DFT results

α-cristobalite SiO2(101) (4.9 single silanols per nm²) with adsorbed SbCl3, coverage 0.61 per nm², intact; r2SCAN+rVV10; shortest Sb-O bond length between adsorbate and surface 2.69 Å; shortest donor-H-to-acceptor distance in O-H···Cl hydrogen bonds from the surface 2.28 Å; largest change in Sb–Cl bond distance upon adsorption 0.082 Å